Simulation summary

corundum-type gallium(III) oxide, -2.4% uniaxial strain along [11-20] by DFT-PBEsol -> strain averaged over the two transverse directions 0.817 %
lithium calcium silicate (P3_121), +1.2% uniaxial strain along [0001] by DFT-PBEsol -> strain averaged over the two transverse directions -0.318 %
Cs2AgCrCl6 (P-3m1), +1% uniaxial strain along [11-20] by DFT-PBE -> strain averaged over the two transverse directions -0.184 %
Cu2 H2 O1 S1 (Pm), -2.4% uniaxial strain along [010] by DFT-PBE -> strain averaged over the two transverse directions 1.117 %
Ta2NbN3 (P-62m), +2% uniaxial strain along [0001] by DFT-PBEsol -> strain averaged over the two transverse directions -0.422 %
Mo1 S1 Se1 Ti1 (P3m1), +0.75% uniaxial strain along [11-20] by DFT-PBEsol -> strain averaged over the two transverse directions -0.209 %
W6PdZn (P4/mmm), -2.4% uniaxial strain along [110] by DFT-PBE -> strain averaged over the two transverse directions 0.996 %
PbSnSeTe (P4/mmm), +1% uniaxial strain along [110] by DFT (LDA) -> strain averaged over the two transverse directions -0.041 %
InGa4Sb5 (R3m), -0.5% uniaxial strain along [0001] by DFT-PBEsol -> strain averaged over the two transverse directions 0.117 %
S1 Se1 Sn1 (R3m), -0.8% uniaxial strain along [1-100] by DFT-PBEsol -> strain averaged over the two transverse directions 0.185 %
niobium phosphide (I4_1md), +1% uniaxial strain along [001] by DFT-PBEsol -> strain averaged over the two transverse directions -0.275 %
Co1 Ga5 Lu1 (P4/mmm), -2% uniaxial strain along [001] by DFT-PBE -> strain averaged over the two transverse directions 0.569 %